DFT results

## monoclinic barium carbonate (space group P2_1/m)
DFT-r2SCAN results
electron mass (normal to the ab plane): 0.91 m_e
electron mass (along b): 1.2 m_e
electron mass (along a): 5.3 m_e

## Ba2RhPt3Bi4 (space group P-4m2)
r2SCAN+rVV10 results
formation energy: -0.6 eV/atom

## Y2AuGa7 (space group P4mm)
DFT-r2SCAN results
calculated band gap with spin-orbit coupling: 0.00 eV

## TaCoP2 (space group Pnma)
DFT-r2SCAN results
electrons per atom (filled shells, Ta 5d): 4.2
band centre from the Fermi level (filled shells, Ta 5d): -3.36 eV
electrons per atom (filled shells, Co 3d): 8.0
band centre from the Fermi level (filled shells, Co 3d): -2.12 eV
electrons per atom (filled shells, P 3p): 3.5
band centre from the Fermi level (filled shells, P 3p): -4.59 eV

## PaIO6 (space group R-3)
DFT-r2SCAN results
electron mass (in the ab plane): 7.0 m_e
electron mass (along c): 1.4 m_e

## Y3Zn (space group Cmcm)
DFT-r2SCAN results
plasma frequency: 1.94 eV
rms Fermi velocity: 2.26 ×10⁵ m/s
resistivity times mean free path: 34.0 ×10⁻¹⁶ Ω m²
lowest plasma frequency: 1.18 eV
highest plasma frequency: 2.78 eV
resistivity times mean free path along best axis: 17.9 ×10⁻¹⁶ Ω m²

## Li5Mn2CrO8 (space group C2/m)
r2SCAN+U results
distance to the next valence band of its spin: 0.63 eV

## ScZr2Pt9 (space group P4/mmm)
DFT-r2SCAN results
reflectance (450 nm): 61 %
reflectance (550 nm): 56 %
reflectance (633 nm): 58 %
reflectance (650 nm): 59 %

## LaNi2GeP (space group P4/nmm)
DFT-r2SCAN results
mean Bader charge (La): 1.54 e
mean Bader charge (Ni): -0.21 e
mean Bader charge (Ge): -0.22 e
mean Bader charge (P): -0.91 e

## CaLaCo4B4 (space group P4/mmm)
DFT-r2SCAN results
elastic constant (C11): 302 GPa
elastic constant (C12): 74.5 GPa
elastic constant (C13): 59.7 GPa
elastic constant (C33): 172 GPa
elastic constant (C44): 62.3 GPa
elastic constant (C66): 139 GPa

## SrAlIO6 (space group P-31c)
DFT-r2SCAN results
electron effective mass: 0.70 m_e

## Mg4TiNb3N8 (space group R-3m)
DFT-r2SCAN results
shear modulus: 160 GPa
Young's modulus: 387 GPa
Poisson ratio: 0.21
density: 5.41 g/cm³
hydrostatic bulk modulus: 223 GPa
universal anisotropy index: 0.17

## SrAg9Zn3 (space group C2/m)
DFT-r2SCAN results
states at the Fermi level: 0.31 per eV per atom

## Ca2Pt3Sb (space group R-3m)
DFT-r2SCAN results
permittivity at 633 nm (ε1): -8.1
permittivity at 633 nm (ε2): 11

## YMgPt2Ge2 (space group P-3m1)
DFT-r2SCAN results
formation energy: -0.9 eV/atom

## NbPt2 (space group Immm)
DFT-r2SCAN results
formation energy: -0.8 eV/atom

## TiFe4Ga3 (space group Pmmm)
DFT-r2SCAN results
interband ε2 (0.5 eV): 62
interband ε2 (0.75 eV): 52
interband ε2 (1 eV): 47
interband ε2 (1.25 eV): 37
interband ε2 (1.5 eV): 30
interband ε2 (2 eV): 18

## Ba2CdAl7 (space group P-4m2)
DFT-r2SCAN results
colour CIELAB (L*): 82
colour CIELAB (a*): 0.00
colour CIELAB (b*): -2
colour CIELAB (C*): 2

## BaYbCo4O7 (space group Pna21)
r2SCAN+U results
electrons per atom (filled shells, Ba 5p): 5.9
band centre from the valence band top (filled shells, Ba 5p): -11.99 eV
electrons per atom (filled shells, Yb 5d): 1.2
band centre from the valence band top (filled shells, Yb 5d): -3.71 eV
electrons per atom (filled shells, Yb 4f): 13.1
band centre from the valence band top (filled shells, Yb 4f): -1.52 eV

## Fe5W(PO4)6 (space group P1)
r2SCAN+U results
electron effective mass: 32.00 m_e

## Ca4PtAu2 (space group R-3m)
DFT-r2SCAN results
states at the Fermi level: 0.57 per eV per atom

## L10 PdZn (space group P4/mmm)
DFT-r2SCAN results
permittivity at 633 nm (ε1): -6.4
permittivity at 633 nm (ε2): 10

## BaCaN (space group P3m1)
r2SCAN+rVV10 results
mean Bader charge (Ba): 1.03 e
mean Bader charge (Ca): 0.91 e
mean Bader charge (N): -1.94 e

## lammerite (cupric arsenate) (space group P2_1/c)
r2SCAN+U results
field gradient Vzz (As): -5.92 ×10²¹ V/m²
field gradient's asymmetry (As): 0.81
quadrupole coupling size (As): 44.5 MHz
highest NQR line (As): 24.6 MHz